{"formula": "monoclinic ZnMoO₄", "case": "Pb on the Zn site, 1 in 8", "xc": "GGA-PBEsol", "substitutional energy [eV]": 1.34}
{"formula": "orthorhombic FrAgS", "sg": "Cmcm, orthorhombic", "xc": "GGA-PBEsol", "vt (polycrystal) [km s⁻¹]": 0.944, "Debye temperature from elastic wave velocities [K]": 96.03}
{"formula": "Ti2C", "sg": "R-3m", "case": "F substituting for C, 1 in 12", "xc": "r2SCAN meta-GGA", "D(E) averaged from about 0.4 eV below to about 0.4 eV above EF [states/eV per atom]": 0.691}
{"formula": "tetragonal ordered ZnSe₀.₂Te₀.₈", "sg": "I4̄m2, tetragonal", "xc": "PET-MAD-S 1.6 (machine-learned potential)", "elastic stiffness constant C44 [GPa]": 33.35, "Hill-averaged Poisson ratio": 0.284, "vL (polycrystal) [km s⁻¹]": 3.840, "vt (polycrystal) [km s⁻¹]": 2.109, "Debye temperature from elastic wave velocities [K]": 232.4}